Computed values

rhombohedral Y₄CaSrS₈ in R3m, rhombohedral by r2SCAN+rVV10 shifted to the HSE06 gap → static refractive index n(0) 2.17, ion-clamped dielectric constant 4.72, RI at 589 nm 2.27, Δn(λ → ∞) 0.034, birefringence at a wavelength of 589 nm 0.041, ν_d 16
triclinic HgLaNa₂F₈ in P1̄, triclinic by r2SCAN shifted to the HSE06 gap → static refractive index n(0) 1.67, ion-clamped dielectric constant 2.78, RI at 589 nm 1.79, Δn(λ → ∞) 0.295, birefringence at a wavelength of 589 nm 0.446, photon energy hν at the 1 per micron onset of direct absorption 2.37 eV
hexagonal Zn₂CuCa₂P₃ in P6₃/mmc, hexagonal by r2SCAN shifted to the HSE06 gap → static refractive index n(0) 3.09, ion-clamped dielectric constant 9.56, RI at 589 nm 3.57, Δn(λ → ∞) 0.097, birefringence at a wavelength of 589 nm 0.185, photon energy hν at the 1 per micron onset of direct absorption 2.33 eV
trigonal KRbTeO₃ in P3̄, trigonal by r2SCAN shifted to the HSE06 gap → static refractive index n(0) 1.72, ion-clamped dielectric constant 2.94, RI at 589 nm 1.75, Δn(λ → ∞) 0.092, birefringence at a wavelength of 589 nm 0.104, ν_d 30
C8H18N4O5 in C2 by r2SCAN+rVV10 shifted to the HSE06 gap → static refractive index n(0) 1.62, ion-clamped dielectric constant 2.64, RI at 589 nm 1.64, Δn(λ → ∞) 0.076, birefringence at a wavelength of 589 nm 0.081, ν_d 48
monoclinic LiHBrCl in Cm, monoclinic by r2SCAN+rVV10 shifted to the HSE06 gap → static refractive index n(0) 1.65, ion-clamped dielectric constant 2.71, RI at 589 nm 1.67, Δn(λ → ∞) 0.177, birefringence at a wavelength of 589 nm 0.191, ν_d 41
γ-WBi₂O₆ by r2SCAN shifted to the HSE06 gap → static refractive index n(0) 2.34, ion-clamped dielectric constant 5.48, RI at 589 nm 2.43, Δn(λ → ∞) 0.051, birefringence at a wavelength of 589 nm 0.063, ν_d 22
hexagonal Mo₂Cs₃Cl₉ in P6₃/mmc, hexagonal by r2SCAN+U+rVV10 shifted to the HSE06 gap → static refractive index n(0) 1.86, ion-clamped dielectric constant 3.44, RI at 589 nm 1.90, Δn(λ → ∞) 0.027, birefringence at a wavelength of 589 nm 0.034, ν_d 26
Cs5TcO4F2 in Amm2 by r2SCAN+rVV10 shifted to the HSE06 gap → static refractive index n(0) 1.72, ion-clamped dielectric constant 2.95, RI at 589 nm 1.76, Δn(λ → ∞) 0.010, birefringence at a wavelength of 589 nm 0.010, photon energy hν at the 1 per micron onset of direct absorption 2.87 eV
orthorhombic Cd₄OS₃ in Pmn2₁, orthorhombic by r2SCAN shifted to the HSE06 gap → static refractive index n(0) 2.29, ion-clamped dielectric constant 5.25, RI at 589 nm 2.52, Δn(λ → ∞) 0.024, birefringence at a wavelength of 589 nm 0.094, photon energy hν at the 1 per micron onset of direct absorption 1.83 eV
K2TaPN4 in I-4 by r2SCAN shifted to the HSE06 gap → static refractive index n(0) 2.11, ion-clamped dielectric constant 4.44, RI at 589 nm 2.18, Δn(λ → ∞) 0.016, birefringence at a wavelength of 589 nm 0.019, ν_d 20
rhombohedral RhCsTe₂ in R3̄m, rhombohedral by r2SCAN shifted to the HSE06 gap + spin-orbit coupling → static refractive index n(0) 3.56, ion-clamped dielectric constant 12.7, RI at 589 nm 3.87, Δn(λ → ∞) 0.806, birefringence at a wavelength of 589 nm 0.600, photon energy hν at the 1 per micron onset of direct absorption 1.12 eV
trigonal Cs₂Ge₄O₇ in P3̄m1, trigonal by r2SCAN shifted to the HSE06 gap → static refractive index n(0) 1.80, ion-clamped dielectric constant 3.24, RI at 589 nm 1.84, Δn(λ → ∞) 0.044, birefringence at a wavelength of 589 nm 0.053, ν_d 27
monoclinic AlAs₃S₅Cl₄ in P2₁/m, monoclinic by r2SCAN+rVV10 shifted to the HSE06 gap → static refractive index n(0) 2.15, ion-clamped dielectric constant 4.61, RI at 589 nm 2.24, Δn(λ → ∞) 0.142, birefringence at a wavelength of 589 nm 0.165, ν_d 15
orthorhombic LaCa₂GeS₄Cl₃ in Cmc2₁, orthorhombic by r2SCAN shifted to the HSE06 gap → static refractive index n(0) 2.14, ion-clamped dielectric constant 4.60, RI at 589 nm 2.22, Δn(λ → ∞) 0.042, birefringence at a wavelength of 589 nm 0.052, ν_d 20
monoclinic PbSr₃Br₆Cl₂ in C2/m, monoclinic by r2SCAN shifted to the HSE06 gap + spin-orbit coupling → static refractive index n(0) 1.84, ion-clamped dielectric constant 3.38, RI at 589 nm 1.89, Δn(λ → ∞) 0.049, birefringence at a wavelength of 589 nm 0.054, ν_d 20
CoSn2V3(PO4)6 in P1 by r2SCAN+U shifted to the HSE06 gap → static refractive index n(0) 1.94, ion-clamped dielectric constant 3.75, RI at 589 nm 2.05, Δn(λ → ∞) 0.085, birefringence at a wavelength of 589 nm 0.138, photon energy hν at the 1 per micron onset of direct absorption 2.38 eV
NaCdIn2(PO4)3 in C2/c by r2SCAN shifted to the HSE06 gap → static refractive index n(0) 1.66, ion-clamped dielectric constant 2.76, RI at 589 nm 1.68, Δn(λ → ∞) 0.029, birefringence at a wavelength of 589 nm 0.030, ν_d 62
Sr2TeBrCl in C2/m by r2SCAN+rVV10 shifted to the HSE06 gap → static refractive index n(0) 1.90, ion-clamped dielectric constant 3.61, RI at 589 nm 1.97, Δn(λ → ∞) 0.070, birefringence at a wavelength of 589 nm 0.092, ν_d 17
rhombohedral Rb₃B₁₂H₁₂Br in R3̄m, rhombohedral by r2SCAN shifted to the HSE06 gap → static refractive index n(0) 1.76, ion-clamped dielectric constant 3.08, RI at 589 nm 1.78, Δn(λ → ∞) 0.006, birefringence at a wavelength of 589 nm 0.006, ν_d 42
PbCrF4 in I4/mcm by r2SCAN+U shifted to the HSE06 gap → static refractive index n(0) 1.70, ion-clamped dielectric constant 2.88, RI at 589 nm 1.72, Δn(λ → ∞) 0.003, birefringence at a wavelength of 589 nm 0.003, ν_d 38
Cs5CuBi2 in R-3m by r2SCAN shifted to the HSE06 gap + spin-orbit coupling → static refractive index n(0) 2.77, ion-clamped dielectric constant 7.66, RI at 589 nm 3.24, Δn(λ → ∞) 0.340, birefringence at a wavelength of 589 nm 0.272, photon energy hν at the 1 per micron onset of direct absorption 1.36 eV
triclinic Cr₃Ca₅O₁₃ in P1, triclinic by r2SCAN+U shifted to the HSE06 gap → static refractive index n(0) 2.16, ion-clamped dielectric constant 4.67, RI at 589 nm 2.00, Δn(λ → ∞) 0.156, birefringence at a wavelength of 589 nm 0.117, photon energy hν at the 1 per micron onset of direct absorption 1.26 eV
C13H23ClO in P21 by r2SCAN+rVV10 shifted to the HSE06 gap → static refractive index n(0) 1.62, ion-clamped dielectric constant 2.61, RI at 589 nm 1.63, Δn(λ → ∞) 0.036, birefringence at a wavelength of 589 nm 0.038, ν_d 67
orthorhombic RuBr₃ in Pmmn, orthorhombic by r2SCAN+rVV10 shifted to the HSE06 gap → static refractive index n(0) 2.60, ion-clamped dielectric constant 6.73, RI at 589 nm 2.63, Δn(λ → ∞) 0.502, birefringence at a wavelength of 589 nm 0.926, photon energy hν at the 1 per micron onset of direct absorption 1.33 eV
Rb3KAg2P2 in Pm by r2SCAN+rVV10 shifted to the HSE06 gap → static refractive index n(0) 2.49, ion-clamped dielectric constant 6.19, RI at 589 nm 3.03, Δn(λ → ∞) 0.396, birefringence at a wavelength of 589 nm 0.920, photon energy hν at the 1 per micron onset of direct absorption 2.15 eV
monoclinic MoEr₂O₆ in C2/c, monoclinic by r2SCAN shifted to the HSE06 gap → static refractive index n(0) 2.14, ion-clamped dielectric constant 4.59, RI at 589 nm 2.21, Δn(λ → ∞) 0.107, birefringence at a wavelength of 589 nm 0.122, ν_d 24
orthorhombic CeSrO₂Br in Cmc2₁, orthorhombic by r2SCAN+U shifted to the HSE06 gap → static refractive index n(0) 1.87, ion-clamped dielectric constant 3.50, RI at 589 nm 1.92, Δn(λ → ∞) 0.072, birefringence at a wavelength of 589 nm 0.089, photon energy hν at the 1 per micron onset of direct absorption 2.87 eV
cubic Cs₂PoI₆ in Fm3̄m, cubic by r2SCAN+rVV10 shifted to the HSE06 gap → static refractive index n(0) 2.38, ion-clamped dielectric constant 5.66, RI at 589 nm 2.74, photon energy hν at the 1 per micron onset of direct absorption 2.48 eV, calculated E_onset − E_g 0.30 eV, photon energy hν at the 10 per micron onset of direct absorption 2.63 eV
rhombohedral GeSb₂Te₄ in R3m, rhombohedral by r2SCAN+rVV10 shifted to the HSE06 gap → static refractive index n(0) 6.74, ion-clamped dielectric constant 45.4, RI at 589 nm 5.03, Δn(λ → ∞) 0.874, birefringence at a wavelength of 589 nm 1.891, photon energy hν at the 1 per micron onset of direct absorption 0.44 eV; vs lab value: GeSb2Te4 (amorphous): refractive index = 4.1 (film, at 650 nm)
trigonal PaLi₂Br₆ in P3̄1m, trigonal by r2SCAN+rVV10 shifted to the HSE06 gap → static refractive index n(0) 1.81, ion-clamped dielectric constant 3.29, RI at 589 nm 1.84, Δn(λ → ∞) 0.035, birefringence at a wavelength of 589 nm 0.038, ν_d 38
orthorhombic Bi₂MgCa₂ in Ibam, orthorhombic by r2SCAN+rVV10 shifted to the HSE06 gap → static refractive index n(0) 3.24, ion-clamped dielectric constant 10.5, RI at 589 nm 4.31, Δn(λ → ∞) 0.071, birefringence at a wavelength of 589 nm 0.157, photon energy hν at the 1 per micron onset of direct absorption 1.59 eV